r2SCAN+D4 run on wurtzite mercury telluride(10-10) slab, 16.0 Å slab finished: electron affinity = 4.56 eV [experiment: HgTe (F-43m): electron affinity 5.5 eV]